Simulation summary

MgZnSnO₄ in #74 | LDA (remark: doubtful) | directionally averaged hole effective mass (harmonic mean): 2.148 m_e
TiZrSnSiO8 in P-1 | GGA-PBEsol | directionally averaged hole effective mass (harmonic mean): 1.836 m_e
Sc₂InAl₂N₅ in #8 | vdW-DF-cx | directionally averaged hole effective mass (harmonic mean): 0.556 m_e
Al₂B₂P₃N in #187 | LDA | directionally averaged hole effective mass (harmonic mean): 0.944 m_e | stiffness matrix element C11: 285.8 GPa | stiffness matrix element C12: 152.2 GPa | stiffness matrix element C13: 6.28 GPa | stiffness matrix element C33: 17.57 GPa | stiffness matrix element C44: -0.25 GPa
ScGe2NbO8 in I-4m2 | mBJ | directionally averaged hole effective mass (harmonic mean): 3.238 m_e
In₂GaAl₂As₅ in #8 | GGA-PBEsol | directionally averaged hole effective mass (harmonic mean): 0.100 m_e | Voigt–Reuss–Hill shear modulus: 34.15 GPa | Hill Young's modulus EH: 87.08 GPa
Ge₃Si₃N₈ in #44 | GGA-PBE | directionally averaged hole effective mass (harmonic mean): 0.770 m_e
HfZr₃Sn₄S₁₆ in #10 | PW91 (remark: doubtful: the gap is so narrow that the bands may be inverted) | directionally averaged hole effective mass (harmonic mean): 0.678 m_e